formula  case  functional  remark  result
methylated amorphous SiO2 (a model of SiOCH), with 2.8 Si-CH3 and 1.4 OH per nm²  tricarbonyl(trimethylenemethane)ruthenium adsorbed on a full inhibitor layer of HCOOH (bound by HCOOH + OH* → CHO2* + H2O; 1.4 per nm²), 1.45 nm² cell  transition-state theory on ωB97M-V//r²SCAN+rVV10  not checked against measurements; one patch of a glass that a learned potential made; the slab may have a lower form; with estimated vibrations  common logarithm of k_des in s⁻¹ for the molecularly adsorbed species leaving intact at 150 °C 12.2
clean tungsten (110) surface  Si2Cl6 adsorbed on a full inhibitor layer of butanethiol (bound by BuSH → C4H9* + S* + ½ H2; 2.7 per nm²), surface cell area 1.48 nm²  transition-state theory on rev-vdW-DF2//r²SCAN+rVV10  not checked against measurements; with estimated vibrations  common logarithm of k_des in s⁻¹ for the molecularly adsorbed species leaving intact at 250 °C 12.4